RbLaSiC4N8 in No. 82, neutral rubidium interstitial (Rb_{i}), 30-atom cell / PBEsol / theoretical widest gap near the Fermi level 3.816 eV / theoretical gap between filled and empty levels 0.000 eV
ordered ZnS0.75Te0.25 in No. 115, neutral tellurium vacancy (V_{Te}), 32-atom cell, from the pure elements / r²SCAN / formation energy 3.01 eV
FeCo3Ni2(100) in No. 12, 10.4 Å film / r²SCAN / theoretical band gap 0.00 eV
Ba4BiI5 in No. 71, neutral barium vacancy (V_{Ba}) (6-fold site), 30-atom cell, from the pure elements / r²SCAN / formation energy 4.17 eV